* gaseous OsI3, name: osmium triiodide: G0W0@ωB97X-D3(BJ)//ωB97X-D3(BJ) (remark: not checked against measurements) binding energy of occupied level 7 counted down from the HOMO, degenerate levels counted once 9.8 eV, binding energy of occupied level 8 counted down from the HOMO, degenerate levels counted once 10.0 eV, binding energy of occupied level 9 counted down from the HOMO, degenerate levels counted once 10.3 eV, binding energy of occupied level 10 counted down from the HOMO, degenerate levels counted once 10.5 eV, binding energy of occupied level 11 counted down from the HOMO, degenerate levels counted once 10.6 eV, binding energy of occupied level 12 counted down from the HOMO, degenerate levels counted once 10.8 eV